First-principles data

Formula	Symmetry	Method	Result
orthorhombic Tm$_{2}$CrS$_{4}$	Pca2$_{1}$, no. 29	DFT-r2SCAN	density-of-states mass of conduction electrons 0.74 m₀; CB effective density of states at 300 K 1.6e+19 cm⁻³; splitting between the lowest CB and the next like-spin CB 0.14 eV; hole eff. mass 2.6 m₀; density of states effective mass of holes 2.6 m₀; valence-band effective DOS at 300 K 1.1e+20 cm⁻³
monoclinic CdVBr$_{4}$	C2/m, no. 12	r²SCAN+U+rVV10	energy above the convex hull 5 meV per atom; density 4.89 g/cc
monoclinic sodium yttrium oxide	C2/c, no. 15	DFT-r2SCAN	mean Na Bader volume 8.2 Å^3; mean Y Bader volume 12.5 Å^3; mean O Bader volume 16.8 Å^3
orthorhombic WMnFe	Imma, no. 74	DFT-r2SCAN	heat of formation 0.14 eV atom⁻¹
orthorhombic BaYbCdSbP	Cmc2$_{1}$, no. 36	r²SCAN+rVV10	density of states at the Fermi level 0.18 per eV per atom
orthorhombic Y$_{3}$AuO	Cmcm, no. 63	DFT-r2SCAN	cell volume per atom 21.2 Å^3/atom
SrZn(CN2)2	Cmcm	DFT-r2SCAN	energy separation ΔE to the next valence band 0.06 eV
tetragonal Fe$_{3}$Pd$_{12}$Ga	P4/mmm, no. 123	DFT-r2SCAN	elastic tensor component C$_{11}$ 240 GPa; elastic tensor component C$_{12}$ 154 GPa; elastic tensor component C$_{13}$ 159 GPa; elastic tensor component C$_{33}$ 236 GPa; elastic tensor component C$_{44}$ 90.7 GPa; elastic tensor component C$_{66}$ 88.7 GPa
tetragonal La$_{4}$Rh$_{3}$Bi$_{8}$	P-4m2, no. 115	r²SCAN+rVV10	total m$_{s}$ (with SOC) 0.93 μB per formula unit
orthorhombic CuNi$_{3}$O$_{6}$	Cmmm, no. 65	r²SCAN+U	nearest-neighbour bond length d(Ni–O) 1.80 Å; nearest-neighbour bond length d(Cu–O) 2.02 Å
Rb3CdNi2F9	P-3m1	r²SCAN+U	average spin moment per Ni atom including induced moments 2 Bohr magnetons
Sr3Rh4Ge4	Immm	DFT-r2SCAN	Sr 4d partial density of states at the Fermi level per eV per Sr atom 0.27; Rh 4d partial density of states at the Fermi level per eV per Rh atom 0.41; Ge 4s partial density of states at the Fermi level per eV per Ge atom 0.028; Ge 4p partial density of states at the Fermi level per eV per Ge atom 0.40
orthorhombic SrGeOSe$_{2}$	P2$_{1}$2$_{1}$2$_{1}$, no. 19	DFT-r2SCAN	germanium 4s occupation number per atom 0.9; germanium 4s band centre (filled states only, valence band top at zero) -8.66 eV; germanium 4p occupation number per atom 1.6; germanium 4p band centre (filled states only, valence band top at zero) -5.04 eV; oxygen 2p occupation number per atom 5.0; oxygen 2p band centre (filled states only, valence band top at zero) -3.98 eV
Zr(C2O4)(OH)2	C2/c	DFT-r2SCAN	magnitude of e²qQ/h at the H site 0.258 MHz; highest nuclear quadrupole resonance frequency of hydrogen 0.197 MHz; electric field gradient V$_{zz}$ at C 3.64 ×10²¹ V/m²; asymmetry parameter of the electric field gradient at C 0.34
tetragonal YNiRuGe$_{2}$	I-4m2, no. 119	DFT-r2SCAN	elastic tensor component C$_{11}$ 217 GPa; elastic tensor component C$_{12}$ 101 GPa; elastic tensor component C$_{13}$ 103 GPa; elastic tensor component C$_{33}$ 211 GPa; elastic tensor component C$_{44}$ 79.0 GPa; elastic tensor component C$_{66}$ 95.6 GPa
cubic HfCoRhSn	F-43m, no. 216	DFT-r2SCAN	nearest-neighbour bond length d(Co–Sn) 2.76 Å; nearest-neighbour bond length d(Hf–Co) 2.76 Å; nearest-neighbour bond length d(Hf–Rh) 2.76 Å